We ran r2SCAN on the (0001) surface of ilmenite-type ZnGeO3 (R-3) (slab: large) and found that its hydrogen adsorption energy E_ads using this trial's XC functional is 1.31 eV.